Computed values

CSe2 (Cmce) (at 1 GPa) was studied in DFT-LDA, where its enthalpy difference with respect to the R-3c structure equals -17.44 meV atom⁻¹.